At the transition-state theory on ωB97M-V//r²SCAN+rVV10 level, Mo(CO)6 adsorbed on a full inhibitor layer of HCOOH (bound by HCOOH + NH2* → CHO2* + NH3; 4.3 per nm²) on non-crystalline Si₃N₄ with 4.3 surface NH₂ and 4.3 surface NH per square nanometer (1.16 nm² periodic slab model) (remark: not checked against measurements; one patch of a glass that a learned potential made; the slab has a lower form; with estimated vibrations) shows an Arrhenius activation energy for molecular desorption (250 °C) of 0.50 eV, a log10 of the rate coefficient for molecular desorption in s⁻¹ at 150 °C of 10.4, a log10 of the rate coefficient for molecular desorption in s⁻¹ at 250 °C of 11.6 and a log10 of the rate coefficient for molecular desorption in s⁻¹ at 350 °C of 12.3.
At the transition-state theory on optB88-vdW//r²SCAN+rVV10 level, C6H6 adsorbed on amorphous SiO2 with 4.1 OH per nm² (1.45 nm² cell) (remark: not checked against measurements; one patch of a glass that a learned potential made; the slab has a lower form) shows an Arrhenius activation energy for molecular desorption (250 °C) of 0.73 eV, a log10 of the rate coefficient for molecular desorption in s⁻¹ at 150 °C of 6.3, a log10 of the rate coefficient for molecular desorption in s⁻¹ at 250 °C of 8.0, a log10 of the rate coefficient for molecular desorption in s⁻¹ at 350 °C of 9.1 and a log10 of the rate coefficient for molecular desorption in s⁻¹ at 450 °C of 9.9.
At the transition-state theory on rev-vdW-DF2//r²SCAN+rVV10 level, trimethylaluminium adsorbed on a full inhibitor layer of aniline (bound by aniline → C6H6N* + ½ H2; 2.0 per nm²) on clean W(110) (1.48 nm² periodic slab model) (remark: not checked against measurements; with estimated vibrations) shows an Arrhenius activation energy for molecular desorption (250 °C) of 1.19 eV, a log10 of the rate coefficient for molecular desorption in s⁻¹ at 150 °C of 5.1, a log10 of the rate coefficient for molecular desorption in s⁻¹ at 250 °C of 7.8 and a log10 of the rate coefficient for molecular desorption in s⁻¹ at 350 °C of 9.6.